First-principles data

- Ag4AlGaB2S8 (C2): rSCAN calculated band gap 2.23 eV
- Ca₃Mg₂In₃(010) surface (Immm, no. 71), film thickness 9.8 Å: r2SCAN+D3(BJ)-ATM (remark: doubtful: it includes the strain energy of another functional's geometry) surface energy 0.74 J/m²
- TiW6 (R-3m), Sc substituting for Ti, 1 in 4: r2SCAN+SOC density of states within about 0.4 eV of the Fermi level 0.493 states/eV per atom
- FeAlO4 (I41md), (110) surface, 8.7 Å film: HSEsol (remark: not the ground state) calculated band gap 1.37 eV
- Sc₅Fe(100) surface (C2/m, no. 12), film thickness 10.2 Å: GGA-PBEsol density of states within about 0.2 eV of the Fermi level 1.355 states/eV per atom
- Sb₂SSeTe (C2/m, no. 12), two-dimensional crystal, thickness of 3 layers: rVV10 ionization potential 5.08 eV
- lithium niobate-type magnesium titanate, Mn substituting for Ti, 25% Mn-doped: GGA-PBEsol net spin moment of the cell 3 μB, largest spin moment on one atom 2.432 μB
- Au₂Cu₂AlIn₃Te₈ (C2, no. 5): CAM-B3LYP calculated band gap 3.14 eV